First-principles data

r²SCAN run on PuPd5 [Cmmm, no. 65] finished: calculated band gap including spin-orbit coupling = 0.00 eV